Computed values

bertrandite Be$_{4}$H$_{2}$O$_{9}$Si$_{2}$, gap: G0W0 by the Bethe-Salpeter equation (on r²SCAN's bands, from G0W0's gap) → theoretical first bright exciton energy (based on the G0W0 gap) 8.93 eV
AlN (aluminum nitride) (#194), gap: G0W0 by the Bethe-Salpeter equation (on r²SCAN's bands, from G0W0's gap) → theoretical first bright exciton energy (based on the G0W0 gap) 7.26 eV
Ca$_{3}$O$_{7}$Ti$_{2}$ (#36), gap: G0W0 by the Bethe-Salpeter equation (on r²SCAN's bands, from G0W0's gap) → theoretical first bright exciton energy (based on the G0W0 gap) 4.11 eV
ilmenite-type lithium tantalate, gap: G0W0 by the Bethe-Salpeter equation (on r²SCAN's bands, from G0W0's gap) → theoretical first bright exciton energy (based on the G0W0 gap) 5.65 eV
As$_{3}$BGa$_{2}$O$_{12}$ (#5), gap: G0W0 by the Bethe-Salpeter equation (on r²SCAN's bands, from G0W0's gap) → theoretical first bright exciton energy (based on the G0W0 gap) 6.73 eV
F$_{6}$HLiSi (#15), gap: G0W0 by the Bethe-Salpeter equation (on r²SCAN's bands, from G0W0's gap) → theoretical first bright exciton energy (based on the G0W0 gap) 11.93 eV
Lu$_{3}$O$_{6}$Sb (#146), gap: G0W0 by the Bethe-Salpeter equation (on r²SCAN's bands, from G0W0's gap) → theoretical first bright exciton energy (based on the G0W0 gap) 3.89 eV